First-principles data

Q: What does a collision-limit estimate on CCSD(T)//PBE0-D3(BJ) give for the gas-phase reaction MgClBr → MgCl + Br (remark: not checked against measurements)?
A: The log10(k∞,max/s⁻¹) at 200 °C is -27.7, the log10(k∞,max/s⁻¹) at 300 °C is -20.0 and the log10(k∞,max/s⁻¹) at 400 °C is -14.6.

Task: estimate the r2SCAN + Landauer transport result for the Mg impurity in a Σ5(001) twist boundary of FCC Cu (substituting for Cu, 1.56 solute atoms per nm²) (remark: this method missed its lab check on pure metals' clean boundaries; may not be converged).
Answer: RA_doped − RA_clean 0.012 fΩ m², area-specific resistance 0.170 fΩ m², mean electron reflection probability 15.8 % and areal Landauer conductance 0.9316 ×10¹⁵ S/m²